DFT results

| crystal | space group | method | ΔHf [eV per atom] |
|---|---|---|---|
| KBaBO3 | C2/m, #12 | DFT (r2SCAN) | -2.7 |